DFT results

amorphous HfO2 with 6.7 OH/nm², trichloro(propyl)silane adsorbed, lateral cell area 1.19 nm², under 10 Pa of gas by transition-state theory on rev-vdW-DF2//r2SCAN+rVV10 (remark: not checked against measurements; includes a rearrangement of the surface; one patch of a glass that a learned potential made) => log10(equilibrium coverage) of the molecularly adsorbed species at 250 °C, as a fraction of sites and with reactions neglected -8.9